Calculated properties

With DFT-r2SCAN, we obtain for a (110)-oriented tetragonal Fe₂Co₂Al surface in I4/mmm (remark: on (110), O next to Fe, H to Co) a r2SCAN E_act for surface dissociation of H₂O (gas-phase initial state) of 0.18 eV, a r2SCAN E_act for H₂O_ads dissociation of 0.64 eV and a TS energy for H₂O bond scission calculated with the r2SCAN meta-GGA of 0.184 eV.

Calculations on a (112)-oriented tetragonal BaPdGa₂Ge surface in I4mm with DFT-r2SCAN (remark: on the Ge side of (112), O next to Ba, H to Ge) yield a r2SCAN E_act for surface dissociation of H₂O (gas-phase initial state) of 0.08 eV, a r2SCAN E_act for H₂O_ads dissociation of 0.92 eV and a TS energy for H₂O bond scission calculated with the r2SCAN meta-GGA of 0.083 eV.

With DFT-r2SCAN, we obtain for a (001)-oriented monoclinic Zr₄BN₂ surface in C2/m (remark: on (001), with the saddle 0.96 eV below the gas) a r2SCAN E_act for surface dissociation of H₂O (gas-phase initial state) of 0.00 eV.

With DFT-r2SCAN, we obtain for a (0001)-oriented rhombohedral Hf₃Co₈Ga surface in R3m (remark: on the Ga side of (0001), with the saddle 0.12 eV below the gas) a r2SCAN E_act for surface dissociation of H₂O (gas-phase initial state) of 0.00 eV.

With DFT-r2SCAN, we obtain for a (001)-oriented stannite-type copper zinc germanium selenide surface (remark: on (001), O next to Cu, H to Se) a r2SCAN E_act for surface dissociation of H₂O (gas-phase initial state) of 1.49 eV and a TS energy for H₂O bond scission calculated with the r2SCAN meta-GGA of 1.49 eV.

With DFT-r2SCAN, we obtain for the (100) surface of TaNb6Ga in Pm-3 (remark: on the Nb2Ga side of (100), with the saddle 0.63 eV below the gas) a r2SCAN E_act for surface dissociation of H₂O (gas-phase initial state) of 0.00 eV.

With the study of a molecule's splitting in DFT (r2SCAN, on a path from the gas that only a learned potential relaxed), we obtain for a (101̄4)-oriented rhombohedral YZrN₂ surface in R3̄m (remark: on (10−14)) a r2SCAN E_act for surface dissociation of H₂O (gas-phase initial state) of 0.00 eV.

Calculations on a (001)-oriented monoclinic Ti₂W surface in C2/m with DFT-r2SCAN (remark: on (001), with the saddle 0.85 eV below the gas) yield a r2SCAN E_act for surface dissociation of H₂O (gas-phase initial state) of 0.00 eV.

With DFT-r2SCAN, we obtain for a (112̄2)-oriented hexagonal Nb₂Co₃Ge surface in P6₃/mmc (remark: on (11−22), with the saddle 0.54 eV below the gas) a r2SCAN E_act for surface dissociation of H₂O (gas-phase initial state) of 0.00 eV.

Calculations on a (201)-oriented monoclinic Pt₈Si₂P surface in C2/m with DFT-r2SCAN (remark: on (201), next to Pt) yield a r2SCAN E_act for surface dissociation of H₂O (gas-phase initial state) of 0.31 eV, a r2SCAN E_act for H₂O_ads dissociation of 0.96 eV, a TS energy for H₂O bond scission calculated with the r2SCAN meta-GGA of 0.306 eV and a final-state energy for H₂O dissociation onto adjacent sites (r2SCAN) of -0.40 eV.

With DFT-r2SCAN, we obtain for a (001)-oriented orthorhombic VFeAs₂ surface in Pbcn (remark: on (001), O next to V, H to As) a r2SCAN E_act for surface dissociation of H₂O (gas-phase initial state) of 0.31 eV, a r2SCAN E_act for H₂O_ads dissociation of 0.78 eV and a TS energy for H₂O bond scission calculated with the r2SCAN meta-GGA of 0.31 eV.

With DFT-r2SCAN, we obtain for a (213)-oriented tetragonal Nb₅Ge₃ surface (remark: on (213), with the saddle 0.87 eV below the gas) a r2SCAN E_act for surface dissociation of H₂O (gas-phase initial state) of 0.00 eV.

Calculations on a (102)-oriented stannite Cu₂HgSnSe₄ surface in I4̄2m with DFT-r2SCAN (remark: on (102), with the saddle 0.02 eV below the gas) yield a r2SCAN E_act for surface dissociation of H₂O (gas-phase initial state) of 0.00 eV.

With DFT-r2SCAN, we obtain for the (101) surface of PdZnIn in Pnma (remark: on (101), O next to In, H to Pd) a r2SCAN E_act for surface dissociation of H₂O (gas-phase initial state) of 0.43 eV, a r2SCAN E_act for H₂O_ads dissociation of 0.88 eV and a TS energy for H₂O bond scission calculated with the r2SCAN meta-GGA of 0.431 eV.

Calculations on a (001)-oriented orthorhombic Mn₁₁Ge₈ surface in Pnma with DFT-r2SCAN (remark: on (001), with the saddle 0.08 eV below the gas) yield a r2SCAN E_act for surface dissociation of H₂O (gas-phase initial state) of 0.00 eV.

With DFT-r2SCAN, we obtain for a (110)-oriented cubic Fe₉Co₇ surface in Pm3̄m (remark: on the Fe5Co3 side of (110), with the saddle 0.04 eV below the gas) a r2SCAN E_act for surface dissociation of H₂O (gas-phase initial state) of 0.00 eV.